Compound; Symmetry; Case; Functional; Total spin magnetic moment of the cell [Bohr magnetons]; Largest atomic spin magnetic moment [Bohr magnetons]
strontium orthogermanate; Fddd; In substitutional on Ge (InGe), 1 in 4; DFT-PBEsol; 1; 0.151